Computed values

intermetallic CoAgAl4 [R-3m], (11-20) slab, 8.3-Å-thick slab
functional: PBE
mean nearest-neighbor separation: 2.415 Å
slab thickness d between the centres of the outermost atoms: 6.628 Å
separation of the closest pair of atoms: 2.337 Å

Li3AgCl3Br [I4mm], (100) surface, 7.8 Å film
functional: HSE06@PBE
ionization potential (IP): 7.09 eV

ordered TiSi0.5Ge0.5 [P2/m], (1 1 0) slab, 9.1-Å-thick slab
functional: PBE
average DOS within approximately ±0.2 eV of the Fermi level: 0.768 states/eV per atom

In2Ga2STe3 [P3m1]
functional: SevenNet-l3i5+D3(BJ) (machine-learned potential)
formation energy: -0.37 eV per atom

aluminum nitride, Si-on-Al substitution in a sheet, 1 out of 16
functional: WC
remark: doubtful: the k-mesh, or the interpolation on it, may be too coarse
electron work function: 1.75 eV

NbP [I41md]
functional: PBEsol
atomic volume: 15.5 Å³/atom

GaAl5N6 [P31m], O substituting for N (site 3 of 3), 5.56% O
functional: LDA
calculated width of the largest electronic gap close to EF: 3.573 eV
calculated HOMO-LUMO gap: 0.000 eV

intermetallic Ru5Pt [P-6m2], neutral Ru-site vacancy (site 3 of 3), +1.5% biaxial strain in the (0001) plane, 24-atom supercell
functional: r²SCAN+SOC
average DOS within approximately ±0.4 eV of the Fermi level: 1.114 states/eV per atom

ordered Ge0.5Sn0.25Si0.25O2 [Pmmm]
functional: rigid-ion Morse (force field)
polycrystalline shear modulus in the Voigt-Reuss-Hill approximation: 141.8 GPa
Young's modulus E in the Hill approximation: 362.5 GPa
Γ-point frequency of the computational cell's topmost phonon branch: 972.4 cm-1
E_mix (ref. GeSiO4 and GeSnO4, both Pmmm): 12.89 meV/atom

Sc8InGaAl2N12 [P-1]
functional: MACE-MPA-0+D3(BJ) (machine-learned potential)
formation energy: -1.61 eV per atom

GeSi2 [P3m1], Sb-on-Ge substitution (site 1 of 4), 1 out of 12
functional: PBEsol
remark: doubtful: it includes the strain energy of another functional's geometry
ΔE_sub: 0.99 eV

ordered Sn0.25Ge0.75 [I-42d]
functional: PBE
average DOS within approximately ±0.4 eV of the Fermi level: 0.468 states/eV per atom